First-principles data

- hydroxylated β-Ga2O3(010) surface (5.8 terminal OH nm⁻², 5.8 bridging OH nm⁻²), reaction OH* + MeOH → OMe* + H2O (surface group's replacement), 1.37 nm² cell: transition-state theory on HSE06-D3(BJ)//r2SCAN+rVV10 (remark: not checked against measurements; the barrier may be largely the molecule's release from another site; the products lie above the transition state) log10[k(300 °C)/s⁻¹], starting from the adsorbed state 7.7, log10[k(400 °C)/s⁻¹], starting from the adsorbed state 8.4
- α-cristobalite SiO2(101) with 4.9 single silanols per nm², band of the Si-O stretch of OH bonded to Hf and Si (one mode per cell) at the reacting site after the step O-Hf(OMe)3* → O-HfH(OMe)2* + H2C=O (earlier: Hf(OMe)4 monomer binds at O-H and loses OMe as MeOH), 1.6 nm² cell: rev-vdW-DF2 (remark: not checked against measurements; the product may have lower forms) integrated IR absorption intensity per cell, polarised along the surface normal 60 km/mol